Simulation summary

compound & space group & system & functional & remark & result \\
\hline
reduced-density amorphous InGaZnO4 (ρ = 5.24 g cm⁻³) & - & O atom (neighbours Ga at 1.82 Å (which has 4 O), In at 2.08 Å (4 O), In at 2.18 Å (6 O); 2.75 Å from the defect) at an O vacancy (charge +1; the missing O was bonded to 1 In, 1 Ga and 1 Zn; nearest metals In at 1.8 Å, Zn at 2.1 Å, Ga at 2.8 Å, In at 3.0 Å and Ga at 3.3 Å) & HSE06 on r2SCAN geometries & a learned potential made the glass; this form is never the stable one in HSE06 & integrated s spin density within the atom's PAW sphere 0.006 electrons; p-orbital spin population in the atom's PAW sphere 0.059 electrons \\
OH-terminated amorphous SiO2 (4.1 OH nm⁻²) & - & reaction O-H* + HfCp(NMe2)3 → O-Hf(C5H5)(NMe2)2* + HNMe2 (HfCp(NMe2)3 = (cyclopentadienyl)tris(dimethylamido)hafnium) at a full inhibitor layer of 2,2,6,6-tetramethyl-3,5-heptanedione (enol) (bound by Hthd + OH* → C11H19O2* + H2O; 1.4 per nm²), 1.45 nm² supercell, gas pressure 10 Pa & transition-state theory on r2SCAN+rVV10 & not checked against measurements; one patch of a glass that a learned potential made; the reference layer relaxed to a lower form; the slab has a lower form; with estimated vibrations & log10 of the net turnover frequency in s⁻¹ at 150 °C, neglecting competing reactions -12.6; log10 of the net turnover frequency in s⁻¹ at 250 °C, neglecting competing reactions -11.3; log10 of the net turnover frequency in s⁻¹ at 350 °C, neglecting competing reactions -10.4 \\
OH-terminated amorphous HfO2 (6.7 OH nm⁻²) & - & reaction MoCl5 → MoCl4* + Cl* at a full inhibitor layer of ethanol (bound by EtOH + OH* → C2H5O* + H2O; 5.9 per nm²), 1.19 nm² periodic slab model & optB88-vdW//r2SCAN+rVV10 & not checked against measurements; a product has no bond to the surface, and might desorb; a surface atom is drawn up, over an unknown barrier; one patch of a glass that a learned potential made & reaction energy from the separated reactants to the adsorbed products -1.24 eV \\
MgCp2 adsorbed on Si(111), with one CH3 on each top Si atom & - & molecularly adsorbed at 0.87 per nm² & r2SCAN+rVV10 & - & total Bader charge summed over the adsorbate atoms, net of nuclear charge -0.01 e; vacuum level shift upon adsorption -0.02 eV \\
Ru(0001), with a quarter layer of O in hcp hollows (2×2) & - & surface Ru atom (bonded to O and 9 Ru, and to Cl of the adsorbate; 1.1 Å below the adsorbate-free surface's top heavy atom; one of 2 alike) beside reacted WOCl4 (split into Cl3OW (on O and Ru) and Cl (on Ru)), coverage 0.99 per nm² & r2SCAN ΔSCF on r2SCAN+rVV10 geometries & its lab check passed, but had no case like this; other products may be lower & binding energy of the Ru 3d5/2 photoemission line (zero at the Fermi level, calibrated using one measured line) 280.10 eV; Ru 3d5/2 binding energy shift relative to the substrate peak 0.10 eV; initial-state contribution to the Ru 3d5/2 core-level shift relative to the substrate peak 0.19 eV; final-state (screening) contribution to the Ru 3d5/2 binding energy shift from the substrate line -0.09 eV \\
surface reaction NH3* + F* ⟶ NH2* + HF* on the Rh(211) slab & - & - & RPBE//rev-vdW-DF2 & a lower minimum lies just before the saddle & E_act vs. separately adsorbed reactants 0.66 eV \\
hafnon (HfO4Si) & - & arsenic replacing hafnium & r2SCAN with HSE06 band edges & may be too deep; the host's gap may be too narrow; this method missed its lab check & charge-state transition level (-2/-1) referenced to the VBM 6.09 eV; charge-state transition level (-2/-1) under the CBM 1.16 eV; charge-state transition level (-3/-2) referenced to the VBM 6.40 eV; charge-state transition level (-3/-2) under the CBM 0.84 eV \\
a free-standing (-111) film of 6 cation layers cut from monoclinic (P21/c) HfO2 & - & 2×1 cell, bare, doped with 2 Al for Hf and 1 O vacancy per 87 Å² cell, dopants in the middle layers & r2SCAN on r2SCAN+rVV10 geometries & not checked against measurements & energy to dissolve Al from α-alumina, with the displaced host cations forming monoclinic HfO2 1.599 eV per Al; absolute value of the change in the vacuum potential jump on dopant incorporation 0.03 eV \\
gas-phase protolysis RhCp(CO)2 + HI → RhI(CO)2 + CpH & - & - & ωB97M-V//ωB97X-D3(BJ) & - & Eckart tunneling correction factor for the highest transition state at 100 °C 2.5; Eckart tunneling correction factor for the highest transition state at 200 °C 1.8; Eckart tunneling correction factor for the highest transition state at 300 °C 1.5; Eckart tunneling correction factor for the highest transition state at 400 °C 1.3 \\
isolated neutral He–Au atom pair & - & pair energy minus the sum of the isolated-atom energies, lowest state found & scalar-relativistic PBE0 & not checked against measurements & interaction energy at a separation of 0.1 Å 9629.0 eV; interaction energy at a separation of 0.125 Å 6559.6 eV; interaction energy at a separation of 0.15 Å 4666.3 eV; interaction energy at a separation of 0.2 Å 2583.5 eV; interaction energy at a separation of 0.25 Å 1582.3 eV; interaction energy at a separation of 0.3 Å 1042.9 eV \\
alpha-SnO & P4/nmm & Ga on Sn's site & DD-RSH-CAM & an unsure finite-size correction; may be too deep; a charge may not be stable; the host's gap may be too wide; this method missed its lab check & charge-state transition level (-1/0) referenced to the VBM 0.21 eV; charge-state transition level (-1/0) under the CBM 0.29 eV \\
gas-phase dissociative ionization e⁻ + Sn(O)Me → SnMe⁺ + O + 2 e⁻ & - & - & PBE0-D3(BJ)//ωB97X-D3(BJ) & not checked against measurements & E_th (thermochemical, 0 K) 10.42 eV \\